DFT results

| Crystal | Symmetry | Case | Theory | Remark | Result |
|---|---|---|---|---|---|
| ditantalum nitride (Ta2N) | P-31m | Sb in solid solution, element-rich limits at μ_i = μ_i(pure element) or where a vacancy formation energy reaches zero, other compounds neglected | DFT-r2SCAN | not checked against measurements | equilibrium activation energy of diffusion as an interstitial, from its most stable site (Ta-rich) 5.83 eV; equilibrium activation energy of diffusion as an interstitial, from its most stable site (N-rich) 7.37 eV |
| hafnium nitride (HfN) | Fm-3m | Sn in solid solution, element-rich limits at μ_i = μ_i(pure element) or where a vacancy formation energy reaches zero, other compounds neglected | PBEsol on r2SCAN geometries | not checked against measurements | equilibrium activation energy of diffusion as an interstitial, from its most stable site (Hf-rich) 10.32 eV; equilibrium activation energy of diffusion as an interstitial, from its most stable site (N-rich) 12.22 eV |
| cobalt disilicide (CoSi2) | Fm-3m | Os in solid solution, element-rich limits at μ_i = μ_i(pure element) or where a vacancy formation energy reaches zero, other compounds neglected | PBEsol on r2SCAN geometries | not checked against measurements | equilibrium activation energy of diffusion as an interstitial, from its most stable site (Co-rich) 2.75 eV; equilibrium activation energy of diffusion as an interstitial, from its most stable site (Si-rich) 3.22 eV |
| zirconium diboride (ZrB2) | P6/mmm | In in solid solution, element-rich limits at μ_i = μ_i(pure element) or where a vacancy formation energy reaches zero, other compounds neglected | PBEsol on r2SCAN geometries | not checked against measurements; may not be converged with the cell's size; this route is in doubt | equilibrium activation energy of diffusion as an interstitial, from its most stable site (Zr-rich) 10.67 eV; equilibrium activation energy of diffusion as an interstitial, from its most stable site (B-rich) 13.17 eV |